Task: estimate the DFT-r2SCAN result for CoC2N4H2 (space group Pnnm).
Answer: m_h* (∥ c) 3.0 m_0, hole mass along the a-axis 4.0 m_0 and b-axis hole mass m_h,b 4.4 m_0